Computed values

Q: What does DFT-HSE06 give for Bi substituting for Te (site 7 of 7) in WMo3STe7 [P1] (1 in 28)?
A: The computed largest gap near EF is 0.571 eV, the computed E_LUMO − E_HOMO is 0.394 eV, the net spin magnetisation per cell is 1 Bohr magnetons and the largest single-site spin moment (m_max) is 0.546 Bohr magnetons.

Q: What does DFT-HSE06 give for a substitutional phosphorus impurity at the germanium site (site 2 of 2) in GeSi3 [P31m] (P doping level: 11.1%)?
A: The computed largest gap near EF is 0.806 eV and the computed E_LUMO − E_HOMO is 0.000 eV.

Q: What does SCAN+rVV10 give for a substitutional phosphorus impurity at the oxygen site in KScO2 [P6_3/mmc] (sublattice concentration 1/16)?
A: The computed largest gap near EF is 2.195 eV and the computed E_LUMO − E_HOMO is 0.000 eV.

Task: estimate the DFT (LDA) result for neutral cadmium on the magnesium site (site 1 of 3) in Mg3Cd3S4Te2 [Pm] (supercell of 48 atoms).
Answer: computed largest gap near EF 1.028 eV and computed E_LUMO − E_HOMO 1.028 eV

Q: What does DD-r²SCANH give for a neutral Zn vacancy (site 1 of 2) in MgCdZn2Te4 [Pm] (32-atom cell)?
A: The computed largest gap near EF is 1.862 eV and the largest single-site spin moment (m_max) is 0.180 Bohr magnetons.

Task: estimate the r²SCANh result for a substitutional sulfur impurity at the oxygen site (next to 3 Cd and 1 Zn) in Cd2ZnO3 [Imm2] (S doping level: 6.67%) (remark: doubtful: differences from other cells or methods may come from unequal k-meshes, smearings or other settings).
Answer: computed largest gap near EF 1.052 eV and computed E_LUMO − E_HOMO 1.052 eV

Task: estimate the DFT-PBEsol result for BaCO3 (barium carbonate) [Imm2].
Answer: computed largest gap near EF 4.284 eV and computed E_LUMO − E_HOMO 4.284 eV

Q: What does HSE06+D3 give for ZrSe2Br2 [C2/m]?
A: The computed largest gap near EF is 2.051 eV and the computed E_LUMO − E_HOMO is 2.051 eV.

Q: What does DFT-HSE06 give for a neutral Mn-on-Ge antisite in Ba3MnGe2O8 [P-3m1] (28-atom cell)?
A: The computed largest gap near EF is 2.018 eV, the computed E_LUMO − E_HOMO is 0.295 eV, the net spin magnetisation per cell is 13 Bohr magnetons and the largest single-site spin moment (m_max) is 4.582 Bohr magnetons.

Task: estimate the HISS+SOC result for an atomically thin sheet of In4S2Se3Te.
Answer: computed largest gap near EF 1.030 eV and computed E_LUMO − E_HOMO 1.030 eV

Q: What does DFT-r2SCAN give for CuCdAlS3 [Cm]?
A: The computed largest gap near EF is 1.191 eV and the computed E_LUMO − E_HOMO is 1.191 eV.

Task: estimate the HSEsol result for a neutral oxygen vacancy in CsTiO6I [P312] (supercell of 27 atoms).
Answer: computed largest gap near EF 3.527 eV and computed E_LUMO − E_HOMO 3.527 eV

Q: What does DFT-HSE06 give for a substitutional cesium impurity at the barium site (6-fold site) in Ba3MoO6 [P2_1/c] (sublattice concentration 1/12)?
A: The computed largest gap near EF is 2.006 eV, the computed E_LUMO − E_HOMO is 1.036 eV, the net spin magnetisation per cell is 1 Bohr magnetons and the largest single-site spin moment (m_max) is 0.416 Bohr magnetons.

Q: What does DFT-r2SCAN give for a substitutional gallium impurity at the boron site in LiSrBO3 [P2_1/c] (sublattice concentration 1/4)?
A: The computed largest gap near EF is 4.107 eV and the computed E_LUMO − E_HOMO is 4.107 eV.
Experimentally, LiSrBO3 (P21/c) has an optical gap of 5.81 eV (powder, sol-gel phosphor host, Gd-doped samples studied, diffuse reflectance).

Task: estimate the r²SCAN+SOC result for a substitutional antimony impurity at the phosphorus site (site 2 of 2) in CaP (calcium monophosphide) [P-62m] (sublattice concentration 1/36).
Answer: computed largest gap near EF 0.567 eV and computed E_LUMO − E_HOMO 0.567 eV

Q: What does HSE12 give for a substitutional selenium impurity at the bromine site in CuAs7PS7Br [P2_1/c] (sublattice concentration 1/4)?
A: The computed largest gap near EF is 1.776 eV, the net spin magnetisation per cell is 1 Bohr magnetons and the largest single-site spin moment (m_max) is 0.193 Bohr magnetons.